ordered Cs$_{0.5}$K$_{0.5}$CdSb in P-3m1 / PET-MAD-S 1.6 (machine-learned potential) / bulk modulus B: 23 GPa
In$_2$BSb$_3$(1 0 0) surface in I-4m2, 8.5 Å film / DFT-PBEsol / density of states N(E) averaged over approximately E$_F$ ± 0.2 eV: 0.223 states/eV per atom
HfPdSb in Pnma, (010) surface, 8.7 Å film / PET-MAD-S 1.6 (machine-learned potential) / surface energy: 1.19 J/m^2
AlPS$_2$Se$_2$ in P222, neutral aluminum vacancy defect (next to 4 S), 24-atom cell / DD-r2SCANH / theoretical largest gap near E$_F$: 2.332 eV / theoretical electronic gap between occupied and empty levels: 2.332 eV / total spin magnetic moment of the cell: 1 μB / largest single-site spin moment (m$_{max}$): 0.306 μB
SnW2MoS8 in Pmm2, P substituting for S (next to 1 Mo and 2 W), 1 in 16 / HSEsol / density of states N(E) averaged over approximately E$_F$ ± 0.4 eV: 0.198 states/eV per atom
SrCuAsF in P4/nmm, (100) surface, 10.2 Å film / MS1 / density of states N(E) averaged over approximately E$_F$ ± 0.2 eV: 0.265 states/eV per atom
Mg3N2 in R-3c, (11-20) surface, 10.8 Å film / hybrid DFT (HSE06) / theoretical smallest valence-to-conduction band gap at the same k-point: 1.365 eV; vs expt.: bulk Mg3N2 (anti-bixbyite, Ia-3): band gap 2.8 eV
Mg13Co in C2/m, neutral Mg vacancy (site 1 of 5), 28-atom cell / DFT-PBEsol / density of states N(E) averaged over approximately E$_F$ ± 0.4 eV: 0.455 states/eV per atom
CaPtZn$_3$(1 1 0) surface in Cmcm, 20.5 Å film / DFT-PBEsol / theoretical band gap: 0.00 eV
pyrite-type GeN$_2$, rhenium substituting for germanium, 1 in 8 / MVS / total spin magnetic moment of the cell: 3 μB / largest single-site spin moment (m$_{max}$): 2.304 μB
NbV$_2$Ir$_5$ in Amm2 / MS1 / density of states N(E) averaged over approximately E$_F$ ± 0.4 eV: 0.734 states/eV per atom / alloy formation enthalpy from the Amm2 parent compounds V$_3$Ir$_5$ and Nb$_3$Ir$_5$: 4.572 meV atom⁻¹
FeIr$_3$ in Pm-3m / DFT (LDA) / density of states N(E) averaged over approximately E$_F$ ± 0.4 eV: 1.176 states/eV per atom / spin polarisation of the electronic states near the Fermi level: 0.06 %